DFT results

## Ba2Zn3HgAl2Ge2 (C2)
SG4 results
remark: doubtful: it includes the strain energy of another functional's geometry
E_mix (ref. BaZn2AlGe and BaHg2AlGe, both Imm2): -13.09 meV atom⁻¹